Simulation summary

Task: estimate the DFT (PBEsol) result for LaCu$_{2}$SnSb (110) (space group #129) (8.8 Å thin film) (remark: doubtful: the cells may differ in a second way, such as a distortion that only some of them made, so their differences needn't come from the stated change).
Answer: electron work function 3.92 eV